{"compound": "α-cristobalite SiO2(101) with a single-silanol density of 4.9 nm⁻²", "system": "band of the symmetric C-H stretch of CH3 bonded to C (2 modes per cell) at the reacting site after the step O-H* + Hf(MeCp)2Me(OMe) → O-Hf(MeCp)2(OMe)* + CH4, cell covering 1.6 square nanometres", "method": "GGA-PBEsol", "remark": "not checked against measurements; the product may have lower forms; rough, from few k-points", "sum of the two in-plane components of the infrared intensity per cell [km/mol]": 32}
{"compound": "SiH3(NMe2) adsorbed on bare β-Si3N4(0001)", "system": "molecular adsorption, coverage 0.67 nm⁻²", "method": "r2SCAN+rVV10", "remark": "the surface is metastable, as it has a lower form; at best metastable, as a reacted form is lower in r2SCAN+rVV10", "shortest bond from adsorbate N to surface Si [angstrom]": 1.91, "largest change in Si-N bond length on adsorption [angstrom]": 0.124, "largest change in C-N bond length on adsorption [angstrom]": 0.061, "largest change in Si-H bond length on adsorption [angstrom]": -0.015}
{"compound": "gas-phase reaction MoOF4 + Si(CH3)(OSiH3)3 → MoO(CH3)F3 + SiF(OSiH3)3", "system": "second reactant: a molecular model of a methyl; surface modeled: a low-k organosilicate", "method": "transition-state theory with Eckart tunneling on ωB97M-V//ωB97X-D3(BJ) (ωB97X-V for some structures)", "remark": "not checked against measurements; another of the model's groups binds in the highest saddle, which may lie too low", "log10 of the bimolecular rate constant in cm³/(molecule·s) at 100 °C (high-pressure limit)": -37.3, "log10 of the bimolecular rate constant in cm³/(molecule·s) at 200 °C (high-pressure limit)": -32.8, "log10 of the bimolecular rate constant in cm³/(molecule·s) at 300 °C (high-pressure limit)": -29.8, "log10 of the bimolecular rate constant in cm³/(molecule·s) at 400 °C (high-pressure limit)": -27.6}
{"compound": "Cu (111), bare", "system": "reaction SiMe3Cl → C3H8ClSi* + H* (by C-H scission; SiMe3Cl = chlorotrimethylsilane), at a gas pressure of 10 Pa, in a 0.88 nm² simulation cell", "method": "transition-state theory on rev-vdW-DF2//r2SCAN+rVV10", "remark": "this method missed its lab check on sticking probabilities; assumes that the H is carried off", "log₁₀ of the net reaction rate per surface site (s⁻¹) at 150 °C, side reactions ignored": -10.7, "log₁₀ of the net reaction rate per surface site (s⁻¹) at 250 °C, side reactions ignored": -8.5, "log₁₀ of the net reaction rate per surface site (s⁻¹) at 350 °C, side reactions ignored": -7.0, "log₁₀ of the net reaction rate per surface site (s⁻¹) at 450 °C, side reactions ignored": -5.9}
{"compound": "4H-SiC(0001) surface with each topmost Si atom capped by one OH", "system": "etch step (*C)3Si(OH) + H2O(g) + H2O(g) → (*C)2Si(OH)2 + *CH + H2O(g) (H2O breaking the Si-C back bond, with a second H2O as the proton's relay), computational cell spanning 0.98 nm² in the surface plane", "method": "HSE06-D3(BJ)//r2SCAN+rVV10", "remark": "on the hexagonally stacked one of this polytype's two terraces; the saddle covers only a later part of the step", "calculated transition-state bandgap of the thin slab with surface states [eV]": 3.29}
{"compound": "α-AlF3", "space_group": "R-3c", "system": "Ge on Al's site", "method": "r2SCAN with HSE06 band edges", "remark": "such peaks were too low in GaN; this method missed its lab check on levels", "peak emission energy E_em for hole capture at charge -1 (if radiative) [eV]": 4.29}
{"compound": "amorphous Ga2O3", "system": "Ga atom (neighbours O at 1.91, 1.94, 1.94, 2.00 and 2.08 Å; nearest metal Ga at 2.84 Å; 5.34 Å from the defect) at interstitial H (charge 0; as a hydroxyl; nearest metals Ga at 2.2 Å, Ga at 2.6 Å, Ga at 2.7 Å, Ga at 2.7 Å and Ga at 2.7 Å)", "method": "LAK on r2SCAN geometries", "remark": "not checked against measurements; a learned potential made the glass; the isotropic part lacks core polarization; this form is never the stable one in HSE06", "isotropic ⁶⁹Ga hyperfine interaction A_iso [MHz]": 80.6, "principal hyperfine parameter A_ii(⁶⁹Ga), smallest by absolute value [MHz]": 77.8, "intermediate-magnitude principal value of the ⁶⁹Ga hyperfine tensor [MHz]": 78.2, "⁶⁹Ga HFC tensor principal value of greatest magnitude [MHz]": 85.8}
{"compound": "otherwise H-terminated GaN(0001)", "system": "reaction NH2* + H* → NH* + H2(g) (elimination from an adsorbed fragment; the group's H leaves with the other site's H) at two neighbouring top atoms (Ga-NH2 and Ga-H), 3/4 ML H, 1.05 nm² supercell", "method": "r2SCAN+rVV10", "remark": "the surface rearranged as it relaxed", "q_Bader of the reacting Ga atom at the TS [e]": 1.68, "q_Bader of the reacting N atom at the TS [e]": -1.41}
{"compound": "Al2O3 glass", "system": "reaction Al-O + H2O → Al-OH + H-O of one molecule with one Al-O bond, single representative site, originally r(Al–O) = 1.79 Å, 4 O on the target Al, 3 Al on the leaving O, angles to the bond 125°/134°, molecule alongside prior to reaction", "method": "r2SCAN+rVV10", "remark": "a learned potential made the glass; other bonds change too", "attacked-Al Bader charge [e]": 2.50, "Bader charge on the leaving O atom [e]": -1.66, "partial charge (Bader) on the molecule's O [e]": -1.42, "q_Bader(transferred H) [e]": 0.64}
{"compound": "HCl adsorbed on Mo/Si-terminated tetragonal MoSi2(110)", "method": "rev-vdW-DF2", "remark": "some starts fell apart, so it may be short-lived", "ZPE change on adsorption [eV]": 0.04, "net QTAIM charge on the adsorbate [e]": -0.01, "work function change upon adsorption at one adsorbate per 1.25 nm² [eV]": -0.29, "harmonic ν_max of the adsorbate [cm^-1]": 2626}
{"compound": "amorphous multicomponent oxide with In, Ga and Zn cations in a mole ratio of 4:2:3", "system": "O atom (bonded to 2 In, 1 Ga and 1 Zn; 3.24 Å from the defect) at an O vacancy holding one H (charge +1; as H on metal; the missing O was bonded to 1 In, 1 Ga and 2 Zn; nearest metals Zn at 1.9 Å, Zn at 2.0 Å, Ga at 2.9 Å, Ga at 3.0 Å and In at 3.7 Å)", "method": "LAK on r2SCAN geometries", "remark": "such values missed their lab check; a learned potential made the glass; includes a lasting rearrangement of the glass", "¹⁷O quadrupole coupling constant (C_Q) [MHz]": -2.95}
{"compound": "Hf single atom on defective free-standing 1H-MoS2 monolayer with a four-atom vacancy (1 Mo + 3 neighbouring S) cut from the upper side", "method": "rev-vdW-DF2 on r2SCAN+rVV10 geometries", "remark": "the same calculation in r2SCAN+rVV10 missed its lab check", "binding strength at the deepest site, measured from the isolated atom (positive if bound) [eV]": 8.42, "most favourable site energy, adatom on the perfect sheet taken as zero [eV]": -5.80}
{"compound": "diamond cubic Si", "space_group": "Fd-3m, No. 227", "system": "Ge–vacancy pair, charge +1, spin 1/2, about Cs symmetry, nucleus: Si with 4 Si at 2.35 to 2.36 Å, 3.84 Å from the atom with the most spin", "method": "r2SCAN on HSE06 geometries", "remark": "sensitive to the k-mesh", "spin density integrated over the atom's Voronoi cell [electrons]": 0.037}
{"compound": "gaseous TeMeBr", "system": "name: bromo(methyl)tellurium", "method": "r2SCAN-D4//ωB97X-D3(BJ)", "remark": "not checked against measurements", "IE_v [eV]": 8.08, "adiabatic IP [eV]": 8.06, "vertical EA [eV]": 0.66, "EA_ad [eV]": 1.72, "vertical detachment energy (VDE) of the anion [eV]": 2.51}
{"compound": "bare W(110)", "system": "ordered monolayer of the carboxylic acid C19H38O2 (R-COOH → RCOO* + ½ H2, R = octadecyl)", "method": "rev-vdW-DF2", "remark": "this kind of calculation missed its lab check; at one density or more, a carboxylate has bent over, and binds through its carbon too", "surface coverage that minimizes the energy per molecule (out of 3.54, 4.04 and 4.72) [molecules/nm²]": 3.54}
{"compound": "baddeleyite-type HfO2", "system": "Hf-site vacancy, charge -1, spin 1/2, about C1 symmetry, nucleus: Hf with 7 O at 2.02 to 2.26 Å, 3.1 Å from the atom with the most spin", "method": "HSE06 hybrid DFT", "remark": "the state is in doubt; the isotropic part lacks core polarization", "¹⁷⁷Hf principal hyperfine coupling constant (smallest in magnitude) [MHz]": -4.15, "intermediate-magnitude principal value of the ¹⁷⁷Hf hyperfine tensor [MHz]": -5.36, "largest-magnitude principal value of the ¹⁷⁷Hf hyperfine tensor [MHz]": -6.16}
{"compound": "Lu-substituted wurtzite AlN (4.17% cation-site substitution)", "system": "zero pressure, single Al46Lu2N48 SQS realization, lowest switching path found with all atoms free to move independently, 48 f.u.", "method": "r2SCAN+rVV10", "transition-state volume per cation [Å^3]": 21.59, "axial ratio c/a at the transition state": 1.614, "calculated VBM–CBM gap (at the transition state) [eV]": 4.2}
{"compound": "SiGe (space group F-43m) doped with 8.7×10²⁰ cm⁻³ P occupying 3.7% of the Ge sublattice", "system": "ordered alloy phase, periodic dopants in the neutral charge state, undoped r2SCAN lattice vectors, spin-orbit effects omitted", "method": "r2SCAN meta-GGA", "remark": "not checked against measurements", "E_F − E_CBM of the pure host at equal electron concentration with a homogeneous compensating background charge [eV]": 0.260}
{"compound": "C-type Y2O3", "system": "Y-site vacancy, charge +2, spin 3/2, on the Y site with 6 O at a mean 2.28 Å, about C2 symmetry, nucleus: O with 4 Y at 2.28 to 2.31 Å, 6.05 Å from the atom with the most spin, mean of 2 alike", "method": "DD-PBE0 on HSE06 geometries", "remark": "the state is in doubt; the ground state is unsure", "isotropic hyperfine interaction with the oxygen-17 nucleus [MHz]": -0.99, "¹⁷O dipolar hyperfine coupling T (A∥ = a_iso + 2T) [MHz]": -0.98, "e²qQ/h for ¹⁷O [MHz]": 0.95, "spin density integrated over the atom's Voronoi cell [electrons]": 0.015}
{"compound": "InGaZnO4", "space_group": "P2/m, No. 10", "system": "defect pair of a Mg dopant on a Zn site and a Si dopant on a Ga site, host with row-type Ga–Zn order, defect in charge state q = +1", "method": "r2SCAN meta-GGA", "remark": "such values missed their lab check", "initial-state shift in O 1s core-electron binding energy (ΔCEBE) from its perfect-crystal value, for a single atom 0.8 Å from the defect center [eV]": 0.29, "initial-state shift in O 1s core-electron binding energy (ΔCEBE) from its perfect-crystal value, for a single atom 2.3 Å from the defect center [eV]": 0.69, "initial-state shift in O 1s core-electron binding energy (ΔCEBE) from its perfect-crystal value, for a single atom 2.4 Å from the defect center [eV]": 0.67, "initial-state shift in O 1s core-electron binding energy (ΔCEBE) from its perfect-crystal value, for a single atom 2.5 Å from the defect center [eV]": 0.04, "initial-state shift in O 1s core-electron binding energy (ΔCEBE) from its perfect-crystal value, for a single atom 2.6 Å from the defect center [eV]": 0.04, "initial-state shift in O 1s core-electron binding energy (ΔCEBE) from its perfect-crystal value, for a single atom 2.8 Å from the defect center [eV]": 0.52}
{"compound": "gas-phase reaction ZnCl(OtBu) → Zn(OtBu) + Cl", "method": "a collision-limit estimate on ωB97M-V//PBE0-D3(BJ)", "remark": "not checked against measurements", "log10(k∞,max/s⁻¹) at 200 °C": -31.8, "log10(k∞,max/s⁻¹) at 300 °C": -23.3, "log10(k∞,max/s⁻¹) at 400 °C": -17.3}
{"compound": "first transition state in the aqueous cleavage of the Si-O bond of Si(NHSiH3)(OSiH3)(OH)-OSiH3 (a cluster model of silicon oxynitride) by HF2⁻", "system": "3 further explicit waters, etchant at 1 mol/L, associative path; at this point: Si-F forms", "method": "ωB97M-V/SMD//B3LYP-D4", "Wiberg bond index of the Si–O bond to the leaving group": 0.64, "IAO net charge q(Si) of the central atom [e]": 1.86, "IAO charge on the leaving O [e]": -1.02, "Wiberg bond index of the forming Si–F bond": 0.18}
{"compound": "substitution of NH3 for H2O in aqueous [Ru(NH3)5(H2O)]²⁺ to form [Ru(NH3)6]²⁺", "method": "DLPNO-CCSD(T)/CBS//B3LYP-D4 plus ωB97M-V/SMD solvation with no outer waters", "remark": "the same calculation in ωB97M-V/SMD missed its lab check; the method's mean absolute error on like measurements is 9.5 log units", "log₁₀ K_bind (25 °C)": 6.8}
{"compound": "e + CF3OO → O2 + CF3+ + 2e (dissociative ionization, gas phase)", "system": "parent molecule: trifluoromethylperoxyl radical", "method": "PBE0-D3(BJ)//ωB97X-D3(BJ)", "remark": "not checked against measurements", "0 K thermochemical limit for the reaction [eV]": 10.59}
{"compound": "C", "space_group": "Fd-3m, No. 227", "system": "Pd on a lattice site, q = +1, 1 unpaired spin", "method": "r2SCAN meta-GGA", "remark": "rough, as its spin state depends on the k-points", "on-site force constant of Pd along the softest direction [eV/Å²]": 36.8, "on-site force constant of Pd along the intermediate principal axis [eV/Å²]": 36.8, "Pd self-force constant along the stiffest principal axis [eV/Å²]": 45.3}
{"compound": "otherwise hydrogen-covered, 2×1-reconstructed (001) surface of silicon", "system": "reaction F* + H* → HF(g) (recombinative desorption) at the two atoms of one dimer (Si-F and Ge-H), calculated in a cell of 2.36 square nanometers", "method": "HSE06-D3(BJ)//r2SCAN+rVV10 with a ωB97M-V cluster correction", "remark": "not checked against measurements", "reaction energy to the separated products [eV]": 2.90, "reaction energy (to the adsorbed products, before desorption) [eV]": 2.55, "energy cost of releasing the product molecule from the surface into the gas phase [eV]": 0.34}
{"compound": "SiO2/strained-Si0.5Ge0.5(001) (in-plane lattice constant of Si)", "system": "Si atom (bonded to 1 N at 1.63 Å, 2 O at 1.65 to 1.67 Å and 1 Si at 2.29 Å; bonded to the added N; 0.2 Å into the Si0.5Ge0.5 from the interface) at an O vacancy with added N (charge -1; 0.1 Å into the Si0.5Ge0.5 from the interface) in a stack", "method": "r2SCAN ΔSCF on HSE06 geometries", "remark": "atoms' shifts narrowly missed their lab check; one small model of the interface; the alloy is an ordered stand-in; includes a wider rearrangement of the stack; atoms move off their sites; the frozen core made Si's shifts 12% too large in test molecules", "ΔE_B(Si 2p) with respect to the mean E_B inside the Si0.5Ge0.5 without the defect [eV]": 1.07}
{"compound": "reaction EtCpH* → (EtCp)* + H* on Ni/Si-terminated NiSi(111)", "system": "EtCpH: 1-ethylcyclopentadiene", "method": "r2SCAN+rVV10//rev-vdW-DF2", "remark": "the same calculation in rev-vdW-DF2 missed its lab check", "reaction barrier measured from the adsorbed reactant [eV]": 0.68, "apparent activation energy relative to the gas-phase reactant [eV]": -1.67}
{"compound": "CH4 adsorbed on Si-terminated C49-TiSi2(021) (axes a < c < b)", "method": "rev-vdW-DF2", "remark": "this method missed its lab check on binding energies", "harmonic ΔG_ads at 200 °C, 10 Pa [eV]": 0.68, "harmonic ΔG_ads at 300 °C, 10 Pa [eV]": 0.83, "harmonic ΔG_ads at 400 °C, 10 Pa [eV]": 0.98}
{"compound": "e + GaBr3(CO) → CO + GaBr3+ + 2e (dissociative ionization, gas phase)", "method": "B2GP-PLYP-D3(BJ)//ωB97X-D3(BJ)", "remark": "not checked against measurements", "0 K thermochemical limit for the reaction [eV]": 10.65}
{"compound": "amorphous multicomponent oxide with In, Ga and Zn cations in a mole ratio of 3:1:1", "system": "O atom (bonded to 2 In and 2 Zn at 2.00 to 2.30 Å), non-defective cell, melt-quench realization 2", "method": "LAK on r2SCAN geometries", "remark": "such values missed their lab check; a learned potential made the glass; the sign means little, as η is near 1", "¹⁷O quadrupole coupling constant (C_Q) [MHz]": 1.93}
{"compound": "Ba-doped m-Hf0.5Zr0.5O2 (P21/c), 3.12 cat% Ba, with 1.56% compensating O vacancies", "system": "in-plane lattice fixed to the polar phase's (001) plane at +2% biaxial strain, most stable orientation of this phase, one Zr16Hf15BaO63 special quasirandom structure", "method": "DFT-LDA", "remark": "not checked against measurements", "shortest pseudocubic lattice parameter [angstrom]": 5.099, "b_pc (a_pc ≤ b_pc ≤ c_pc) [angstrom]": 5.103, "largest pseudocubic lattice parameter [angstrom]": 5.321}